compound & theory & remark & result \\
\hline
PaOBr3(001)/LaOF(100) & r2SCAN+rVV10 & - & work of separation 0.171 J/m²; shortest distance across 2.75 Å; interface dipole 0.594 eV \\
Pm-3m BaSnO3(100) on P63/mmc WSe2(0001) & r2SCAN+rVV10 & - & work of separation 0.524 J/m²; shortest distance across 2.96 Å; interface dipole 0.562 eV \\
Bi2O2S(021)/InSe(0001) (P-6m2) & r2SCAN+rVV10 & - & work of separation 0.254 J/m²; shortest distance across 3.32 Å; interface dipole 0.0997 eV \\
BeO(10-10)/La2Si2O7(001) heterojunction & r2SCAN+rVV10 with HSE06 band edges & - & valence offset (film less substrate) 0.136 eV; conduction offset (film less substrate) 2.78 eV \\
Pt(100)/ZnTe(100) & r2SCAN+rVV10 & this method failed a lab check: work of separation & work of separation 2.71 J/m² \\
Fm-3m Ag(100) on I-42m Cu2HgSiTe4(001) & r2SCAN+rVV10 & - & shortest distance across 2.64 Å; interface dipole 0.186 eV \\
Ibam SiS2(100) on R-3c RhF3(01-12) & r2SCAN+rVV10 with HSE06 band edges & - & valence offset (film less substrate) 1.02 eV; conduction offset (film less substrate) 1.69 eV \\
P63/mmc Co(0001) on Pnma ScAlO3(110), fit 2 & r2SCAN+rVV10 & - & shortest distance across 1.98 Å; interface dipole 0.798 eV \\